r²SCAN ΔSCF on r²SCAN+rVV10 geometries gives an O atom (in CH5O3Si; bonded to 2 O) of the adsorbed product of the step O-SiH2Me* + O3 → O-SiHMe(OOOH)* (earlier: SiH3Me binds at O-H and loses H as H2) on α-cristobalite SiO2(101) surface with 4.9 single silanol groups per nm² (0.61 nm⁻² coverage) (remark: not checked against measurements; the product may have lower forms) an initial-state part of the O 1s shift (relative to O bonded to 2 O in gaseous O3) of -4.58 eV.